First-principles data

| Formula | System | Functional | Shortest bond from adsorbate Ru to surface Ru [Å] |
|---|---|---|---|
| atomic Ru adsorbed on Ru(0001) precovered with 9.8 CO per nm² | in-plane cell area 1.02 nm² | rev-vdW-DF2 | 2.66 |